First-principles data

1. Pt3S2TeSe3, sheet: hybrid DFT (HSE06) (remark: doubtful: it includes the strain energy of another functional's geometry) alloy formation energy referenced to the corresponding Pt3S2Se4 and Pt3S2Te4 sheets 6.485 meV per atom
2. Pt3S2Te3Se, sheet: DFT (LDA) (remark: doubtful: it includes the strain energy of another functional's geometry) alloy formation energy referenced to the corresponding Pt3S2Se4 and Pt3S2Te4 sheets 7.354 meV per atom